{"formula": "TiPt9Pd2", "sg": "P4/mmm", "xc": "PBEsol", "near-Fermi-level density of states (DOS, window half-width ≈ 0.4 eV) [states/eV per atom]": 1.123}
{"formula": "Sc3Zn2Ga", "sg": "No. 164", "case": "titanium at the scandium position (8-fold site), substitution level 1/18", "xc": "r2SCAN", "near-Fermi-level density of states (DOS, window half-width ≈ 0.4 eV) [states/eV per atom]": 0.637}
{"formula": "Hf6Zr2Mn", "sg": "No. 189", "case": "titanium at the zirconium position, substitution level 1/6", "xc": "r2SCAN", "near-Fermi-level density of states (DOS, window half-width ≈ 0.4 eV) [states/eV per atom]": 1.075}
{"formula": "Co3Te4", "sg": "No. 166", "case": "neutral tellurium vacancy (site 2 of 2), cell size N_atoms = 28", "xc": "rVV10", "near-Fermi-level density of states (DOS, window half-width ≈ 0.4 eV) [states/eV per atom]": 0.935, "electron spin polarization in an energy window around EF [%]": -26.79, "total spin magnetic moment of the cell [Bohr magnetons]": 8.283, "largest single-site spin moment (m_max) [Bohr magnetons]": 1.313}
{"formula": "CaPt4Si2", "sg": "P42/mnm", "case": "Na substituting for Ca, 1 in 4", "xc": "HSE06", "near-Fermi-level density of states (DOS, window half-width ≈ 0.4 eV) [states/eV per atom]": 0.300}
{"formula": "Zr3S", "sg": "No. 63", "case": "chlorine at the sulfur position, substitution level 1/6", "xc": "MS-PBEl", "near-Fermi-level density of states (DOS, window half-width ≈ 0.4 eV) [states/eV per atom]": 0.699}
{"formula": "Sr2Fe3O3S2", "sg": "No. 55", "case": "neutral oxygen vacancy (3-fold site), cell size N_atoms = 40", "xc": "PBEsol", "near-Fermi-level density of states (DOS, window half-width ≈ 0.4 eV) [states/eV per atom]": 0.535, "electron spin polarization in an energy window around EF [%]": -45.47, "total spin magnetic moment of the cell [Bohr magnetons]": 41.54, "largest single-site spin moment (m_max) [Bohr magnetons]": 3.095}
{"formula": "YTiIr2Al", "sg": "No. 119", "xc": "MN15-L", "near-Fermi-level density of states (DOS, window half-width ≈ 0.4 eV) [states/eV per atom]": 0.700}
{"formula": "D022 NbAl3", "case": "beryllium at the aluminum position (site 1 of 2), with 3.7% beryllium", "xc": "PBEsol", "near-Fermi-level density of states (DOS, window half-width ≈ 0.4 eV) [states/eV per atom]": 0.214}
{"formula": "Co3Pd", "sg": "P-6m2", "xc": "HSE06", "near-Fermi-level density of states (DOS, window half-width ≈ 0.4 eV) [states/eV per atom]": 0.392, "electron spin polarization in an energy window around EF [%]": -40.68, "largest single-site spin moment (m_max) [Bohr magnetons]": 2.043}
{"formula": "CrNi14Ga", "sg": "P4/mmm", "xc": "r2SCAN", "near-Fermi-level density of states (DOS, window half-width ≈ 0.4 eV) [states/eV per atom]": 1.110, "electron spin polarization in an energy window around EF [%]": -44.14, "largest single-site spin moment (m_max) [Bohr magnetons]": 2.716}
{"formula": "Ti5Ta3C4", "sg": "No. 160", "case": "neutral titanium vacancy (site 3 of 3), cell size N_atoms = 24", "xc": "vdW-DF-cx", "remark": "doubtful: the average over energy may be far from the value at the Fermi level itself, and can even change the other way", "near-Fermi-level density of states (DOS, window half-width ≈ 0.4 eV) [states/eV per atom]": 0.617}
{"formula": "MgTi5Ni6", "sg": "No. 12", "case": "neutral magnesium-on-titanium antisite defect (site 3 of 3), cell size N_atoms = 24", "xc": "r2SCAN+rVV10", "near-Fermi-level density of states (DOS, window half-width ≈ 0.4 eV) [states/eV per atom]": 0.792}
{"formula": "La2Pd4Ga3Si", "sg": "C222", "case": "neutral Si-on-Ga antisite (4-fold site), 30-atom cell", "xc": "HSE06", "near-Fermi-level density of states (DOS, window half-width ≈ 0.4 eV) [states/eV per atom]": 0.459}
{"formula": "Sc3Te2S2", "sg": "P-1", "case": "Br substituting for S, 1 in 10", "xc": "optB88-vdW", "near-Fermi-level density of states (DOS, window half-width ≈ 0.4 eV) [states/eV per atom]": 0.396}
{"formula": "Y2NiAl4Si2", "sg": "No. 139", "case": "neutral yttrium vacancy, cell size N_atoms = 36", "xc": "optB86b-vdW", "near-Fermi-level density of states (DOS, window half-width ≈ 0.4 eV) [states/eV per atom]": 0.336}
{"formula": "FeRh3Al2", "sg": "P4/mmm", "xc": "BEEF-vdW", "near-Fermi-level density of states (DOS, window half-width ≈ 0.4 eV) [states/eV per atom]": 0.531, "electron spin polarization in an energy window around EF [%]": -57.02, "largest single-site spin moment (m_max) [Bohr magnetons]": 3.106}
{"formula": "Sr2CaLaIr", "sg": "P4/mmm", "xc": "r2SCAN+SOC", "near-Fermi-level density of states (DOS, window half-width ≈ 0.4 eV) [states/eV per atom]": 0.751}
{"formula": "ScZr2Au6", "sg": "No. 12", "case": "neutral zirconium-on-gold antisite defect (next to 5 Au, 1 Sc and 4 Zr), cell size N_atoms = 27", "xc": "HSE06", "near-Fermi-level density of states (DOS, window half-width ≈ 0.4 eV) [states/eV per atom]": 0.412}
{"formula": "Y8C3N", "sg": "No. 166", "xc": "HSE06", "near-Fermi-level density of states (DOS, window half-width ≈ 0.4 eV) [states/eV per atom]": 0.492}
{"formula": "Ta6W5Al", "sg": "No. 12", "xc": "PBEsol", "near-Fermi-level density of states (DOS, window half-width ≈ 0.4 eV) [states/eV per atom]": 0.652}
{"formula": "A15 V3Sn", "case": "rhodium at the tin position, with 25% rhodium", "xc": "SCAN+rVV10", "near-Fermi-level density of states (DOS, window half-width ≈ 0.4 eV) [states/eV per atom]": 1.175}
{"formula": "YNi4Sb2", "sg": "No. 136", "case": "neutral antimony vacancy, cell size N_atoms = 28", "xc": "PBEsol", "near-Fermi-level density of states (DOS, window half-width ≈ 0.4 eV) [states/eV per atom]": 0.811}
{"formula": "Mg2Hf2Pt3", "sg": "No. 160", "case": "silver at the magnesium position (13-fold site), substitution level 1/8", "xc": "PBEsol", "remark": "doubtful", "near-Fermi-level density of states (DOS, window half-width ≈ 0.4 eV) [states/eV per atom]": 0.414}